Simulation summary

At the LAK level, In6GaSb7 (R3) shows a calculated band gap of 0.31 eV.
According to PBEsol+DMFT, TbMnSb2 (P4/nmm) (ε_biax = -1.2% in the (001) plane) (remark: 4f levels left out) has a calculated band gap of 0.00 eV.